transition-state theory on HSE06-D3(BJ)//r2SCAN+rVV10 gives the etch step (*Si)SiBr3 + Br2(g) → *SiBr + SiBr4(g) (Br2 breaking the last Si-Si back bond) on Si(111) whose top-layer Si atoms each carry one H (1.15 nm² cell) (remark: r2SCAN+rVV10 missed its lab check on barriers; a lower path may exist) a log10 of the rate of passing over the activation barrier in s⁻¹ per available site, gas reactant at 1 Torr, 25 °C of -18.2, a log10 of the rate of passing over the activation barrier in s⁻¹ per available site, gas reactant at 1 Torr, 250 °C of -9.5, a log10 of the rate of passing over the activation barrier in s⁻¹ per available site, gas reactant at 1 Torr, 600 °C of -4.8, a log10 of the surface reaction rate constant in s⁻¹ at 25 °C, from the adsorbed state of -14.3, a log10 of the surface reaction rate constant in s⁻¹ at 250 °C, from the adsorbed state of -2.9 and a log10 of the surface reaction rate constant in s⁻¹ at 600 °C, from the adsorbed state of 3.2.
transition-state theory on rev-vdW-DF2//r2SCAN+rVV10 gives the etch step (*NH)(*O)2SiF + CH3F(g) → (*NH)(*O)SiF2 + *OCH3 (CH3F breaking the Si-O back bond; NH in place of one of the site's O neighbours) on (101) surface of α-cristobalite SiO2 with a single-silanol density of 4.9 nm⁻² (1.63 nm² cell) (remark: r2SCAN+rVV10 missed its lab check on barriers) a log₁₀[r(1 Torr, 25 °C)/s⁻¹] for reaction from the gas phase (r per free site) of -45.8, a log₁₀[r(1 Torr, 250 °C)/s⁻¹] for reaction from the gas phase (r per free site) of -25.6, a log₁₀[r(1 Torr, 600 °C)/s⁻¹] for reaction from the gas phase (r per free site) of -14.6, a log10 k (k in s⁻¹, reaction from the adsorbed state, 25 °C) of -42.1, a log10 k (k in s⁻¹, reaction from the adsorbed state, 250 °C) of -19.3 and a log10 k (k in s⁻¹, reaction from the adsorbed state, 600 °C) of -7.2.